| compound | theory | remark | per-path rate constant for interlayer exchange down the step at 25 °C [s⁻¹] | per-path rate constant for interlayer exchange down the step at 100 °C [s⁻¹] | per-path rate constant for interlayer exchange down the step at 250 °C [s⁻¹] | per-path rate constant for interlayer exchange down the step at 400 °C [s⁻¹] |
|---|---|---|---|---|---|---|
| a single Cu adatom at a close-packed step, with Al in every second site of its edge, of Cu(100) | transition-state theory on r2SCAN+rVV10 | this method missed its lab check on barriers; the added element's arrangement is assumed; the prefactor is assumed, and may be tenfold off | 950 | 80000 | 1.3e+07 | 2.1e+08 |
| a single Rh adatom at a B step (with a triangular microfacet), with Ru in every second site of its edge, of Rh(111) | transition-state theory on RPBE with PBEsol's prefactor | the same calculation in r2SCAN+rVV10 missed its lab check on barriers; the added element's arrangement is assumed; the prefactor is assumed, and may be tenfold off | 320000 | 7.8e+06 | 2.9e+08 | 2.2e+09 |